DFT results

At the PBEsol ΔSCF on r2SCAN geometries level, Mo on Ga's site in beta-Ga2O3 (space group C2/m) (charge +3, on the Ga site with 4 O at 1.84 to 1.87 Å, atom: O with 1 Mo at 1.76 Å and 1 Ga at 2.19 Å, 1.8 Å from the defect) (remark: such values missed their lab check) shows an O 1s BE shift referenced to the same crystallographic site in the pristine host of 1.95 eV and an O 1s XPS chemical shift vs. the mean of all oxygen sites in the defect-free crystal of 2.06 eV.